{"formula": "sapphire (alumina)", "case": "aluminum-site chromium, charge 0, spin 3/2, about C3 symmetry, nucleus: Al with 6 O at 1.85 to 1.99 Å, 2.64 Å from the atom with the most spin", "xc": "HSE06", "remark": "the isotropic part lacks core polarization", "isotropic hyperfine parameter a for ²⁷Al [MHz]": 0.48, "axial part b of the aluminum-27 hyperfine interaction (A∥ = A_iso + 2b) [MHz]": 0.96}
{"formula": "wurtzite aluminum nitride", "case": "nitrogen self-interstitial, charge +1, spin 1, about Cs symmetry, nucleus: Al with 4 N at 1.84 to 1.90 Å, 1.9 Å from the atom with the most spin", "xc": "PBEsol on HSE06 geometries", "remark": "the isotropic part lacks core polarization", "isotropic hyperfine parameter a for ²⁷Al [MHz]": 26.8, "axial part b of the aluminum-27 hyperfine interaction (A∥ = A_iso + 2b) [MHz]": 4.70}